First-principles data

TaP in I41md, unsupported (112) film with a thickness of 0.43 nm, made, 4 atomic layers, unlike faces with the top one Ta-terminated by DFT-r2SCAN => smeared DOS at E_F (Fermi level inside the gap) 0.0405 states/(eV atom)
NiAl in Pm-3m, unsupported (110) film with a thickness of 1.82 nm, made, 9 atomic layers, with 8.6 N atoms/nm² adsorbed in an ordered layer on the top face by PBEsol on rescaled r²SCAN geometries => Fermi-level DOS normalized per conductor atom 0.420 states/(eV atom)
Al3Nb in I4/mmm, vacancies created by randomly removing Al atoms, D022 structure, 3.1 per 100 lattice sites, or 4% of the Al sites by DFT-PBEsol => DOS at E_F 0.40 states/(eV atom)
NiSi in Pnma, unsupported (010) film with a thickness of 1.34 nm, made, 8 atomic layers by DFT-r2SCAN => DOS at E_F 0.317 states/(eV atom)
Ir in Fm-3m, unsupported (100) film with a thickness of 0.77 nm, made, 4 atomic layers, with 6.7 F atoms/nm² adsorbed in an ordered layer on the top face by DFT-r2SCAN => Fermi-level DOS normalized per conductor atom 1.29 states/(eV atom)
CoSi2 in Fm-3m, unsupported (111) film with a thickness of 3.07 nm, made, 30 atomic layers, both faces Si-terminated and cut 0.77 Å above the next Co layer, with 8.2 H atoms/nm² adsorbed in an ordered layer on the top face by RPBE on rescaled r²SCAN geometries => Fermi-level DOS normalized per conductor atom 0.387 states/(eV atom)
amorphous W45N30O25, melt-quenched by DFT-PBEsol (remark: not fully relaxed; a learned potential made the glass) => DOS at E_F 0.37 states/(eV atom)
TaC in Fm-3m, randomly distributed substitutional O on C sites, 2.9 per 100 lattice sites, or 6% of the C sites by r²SCAN on PBEsol geometries => DOS at E_F 0.30 states/(eV atom)
MoSi2 in I4/mmm, unsupported (110) film with a thickness of 1.81 nm, made, 8 atomic layers by PBEsol on rescaled r²SCAN geometries => DOS at E_F 0.363 states/(eV atom)
amorphous Ti72Si18N10, melt-quenched by LDA on PBEsol geometries (remark: a learned potential made the glass) => DOS at E_F 0.98 states/(eV atom)
Ag in Fm-3m, free-standing 0.48 nm diameter [110] nanowire, 3 atoms per repeat by DFT-r2SCAN (remark: another spin state competes) => DOS at E_F 0.536 states/(eV atom)
TaN in P-6m2, randomly placed H atoms on N sites, 2.9 per 100 lattice sites, or 6% of the N sites by r²SCAN on PBEsol geometries => DOS at E_F 0.22 states/(eV atom)
CuAl2 in I4/mcm, suspended 1.48 nm diameter [110]-oriented nanowire, 102 atoms per repeat, as Al68Cu34 by DFT-r2SCAN => DOS at E_F 0.410 states/(eV atom)
Mo in Im-3m, suspended 1.64 nm diameter [111]-oriented nanowire, 37 atoms per repeat by RPBE on rescaled r²SCAN geometries => DOS at E_F 0.851 states/(eV atom)
HfN in Fm-3m, vacancies created by randomly removing Hf atoms, 2.9 per 100 lattice sites, or 6% of the Hf sites by r²SCAN on PBEsol geometries => DOS at E_F 0.26 states/(eV atom)
Al3Ni in Pnma, randomly distributed substitutional Ni on Al sites, 6.2 per 100 lattice sites, or 8% of the Al sites by r²SCAN on PBEsol geometries (remark: the lattice partly rebuilt itself on relaxing; a cell changed shape, which a film might not allow) => DOS at E_F 0.32 states/(eV atom)
Al3Sc in Pm-3m, unsupported (111) film with a thickness of 1.18 nm, made, 5 atomic layers by DFT-r2SCAN => DOS at E_F 0.329 states/(eV atom)
CoAl in Pm-3m, free-standing 0.8 nm thick (110) film, 4 atomic layers, with 8.9 Cl atoms/nm² adsorbed in an ordered layer on the top face by r²SCAN on rescaled PBEsol geometries => Fermi-level DOS normalized per conductor atom 0.753 states/(eV atom)
Nb in Im-3m, unsupported (100) film with a thickness of 0.5 nm, made, 3 atomic layers by RPBE on rescaled r²SCAN geometries => DOS at E_F 1.02 states/(eV atom)
W2N in I41/amd, randomly placed W vacancies, 6.2 per 100 lattice sites, or 9% of the W sites by r²SCAN on PBEsol geometries => DOS at E_F 0.39 states/(eV atom)
ZrN in Fm-3m, randomly distributed substitutional H on N sites, 2.9 per 100 lattice sites, or 6% of the N sites by r²SCAN on PBEsol geometries => DOS at E_F 0.33 states/(eV atom)
PtAl in P213, unsupported (111) film with a thickness of 1.69 nm, made, 24 atomic layers, unlike faces with the top one Pt-terminated and cut 0.87 Å above the next Al layer by PBEsol on rescaled r²SCAN geometries => DOS at E_F 0.281 states/(eV atom)
Pt2Si in I4/mmm, randomly distributed substitutional Pt on Si sites, 6.1 per 100 lattice sites, or 18% of the Si sites by r²SCAN on PBEsol geometries (remark: even the perfect host changes shape in PBEsol, so it may not keep this structure; a cell changed shape, which a film might not allow) => DOS at E_F 0.36 states/(eV atom)
Au in Fm-3m, unsupported (111) film with a thickness of 1.43 nm, made, 6 atomic layers by PBEsol + non-self-consistent spin-orbit coupling on rescaled r²SCAN geometries => DOS at E_F 0.321 states/(eV atom)
Co in P63/mmc, suspended 0.58 nm diameter [0001]-oriented nanowire, 10 atoms per repeat by r²SCAN on rescaled PBEsol geometries (remark: a lower magnetic state may have been missed; another spin state competes) => DOS at E_F 0.569 states/(eV atom)
LuSi in Cmcm, vacancies created by randomly removing Si atoms, 6.2 per 100 lattice sites, or 12% of the Si sites by r²SCAN on PBEsol geometries => DOS at E_F 0.53 states/(eV atom)
TaAs in I41md, suspended 0.44 nm diameter [100]-oriented nanowire, 3 atoms per repeat, as TaAs2 by DFT-r2SCAN (remark: the relaxation wasn't fully converged; magnetic here, unlike the bulk, perhaps spuriously) => DOS at E_F 0.497 states/(eV atom)
RuSi in Pm-3m, free-standing 0.76 nm thick (111) film, 9 atomic layers, both faces Si-terminated by DFT-r2SCAN => DOS at E_F 0.362 states/(eV atom)
TiSi2 in Fddd, free-standing 0.64 nm thick (001) film, with a the shortest axis and c the longest, 3 atomic layers, with 5.1 Cl atoms/nm² adsorbed in an ordered layer on the top face by RPBE on rescaled r²SCAN geometries => Fermi-level DOS normalized per conductor atom 0.874 states/(eV atom)
Al3Hf in I4/mmm, vacancies created by randomly removing Hf atoms, D022 structure, 6.2 per 100 lattice sites, or 25% of the Hf sites by r²SCAN on PBEsol geometries => DOS at E_F 0.35 states/(eV atom)
Cu in Fm-3m, carbon atoms inserted at random interstitial positions, 5.8 per 100 lattice sites by r²SCAN on PBEsol geometries => DOS at E_F 0.30 states/(eV atom)
IrAl in Pm-3m, unsupported (110) film with a thickness of 1.06 nm, made, 5 atomic layers, with 7.9 N atoms/nm² adsorbed in an ordered layer on the top face by RPBE on rescaled r²SCAN geometries => Fermi-level DOS normalized per conductor atom 0.343 states/(eV atom)